First-principles data

crystal	space group	system	functional	volume [Å³ per atom]
ordered Sn0.25Ge0.375Si0.375	Cm	-	PET-MAD-S 1.6 (machine-learned potential)	25
In2NP	P-3m1	-	r²SCAN	17
titanium niobium aluminum carbide (TiNbAlC)	P-6m2	-	PBEsol	14
wurtzite GaSb	P6_3mc	-	SCAN	29
ordered In0.375Ga0.625N	Pm	-	PW91	13
yttrium scandium nitride (YScN2)	P4/mmm	-4.5% uniaxial strain parallel to [100]	PBEsol	12
MoPt2-type CrNi2	-	-	PET-OMat-S (machine-learned potential)	11
CuAu-ordered In0.5Ga0.5P	-	-0.75% uniaxial strain parallel to [110]	PBEsol	23
strontium lead zirconium oxide (SrPbZr2O6)	Pmm2	-	MACE-MPA-0 (machine-learned potential)	15
Sc4InN5	Immm	-	PET-MAD-S 1.6 (machine-learned potential)	12
PbSiP2	R3m	-	vdW-DF-C09	26
zirconium tantalum silicide (ZrTaSi2)	R-3m	-	PBE	18